First-principles data

## freestanding (111)-oriented ZrO<sub>2</sub> thin film 4 cation layers thick, cut from the ferroelectric orthorhombic Pca2_1 phase, P<sub>s</sub> along c, 1 × (OH⁻ on the + face, H⁺ on the − face) adsorbed per cell of area 46 Å²
r2SCAN+rVV10 results
remark: not checked against measurements; sensitive to the arrangement of H
vacuum level at the polarization's positive face minus that at its negative face: 0.34 eV
change in ionisation energy from the bare film (from the bulk band edge, mean of both faces): -0.73 eV

## freestanding (011)-oriented HfO<sub>2</sub> thin film 8 cation layers thick, cut from the ferroelectric orthorhombic Pca2_1 phase, polar axis along c, 2 H<sub>2</sub>O adsorbed on each surface and 1 H⁺ transferred from the positive to the negative surface per 37 Å² cell
r2SCAN+rVV10 results
remark: not checked against measurements; sensitive to the arrangement of H
vacuum level at the polarization's positive face minus that at its negative face: 1.37 eV

## freestanding (111)-oriented Hf<sub>0.5</sub>Zr<sub>0.5</sub>O<sub>2</sub> thin film 5 cation layers thick, cut from the ferroelectric orthorhombic Pca2_1 phase, polar axis c, Hf and Zr in alternate planes, with 1 × (O²⁻ added on the positive face and O²⁻ taken off on the negative face) per 45 Å² cell
PBEsol on r2SCAN+rVV10 geometries results
remark: not checked against measurements; it may have no barrier to the lower form; only metastable
vacuum level at the polarization's positive face minus that at its negative face: 2.69 eV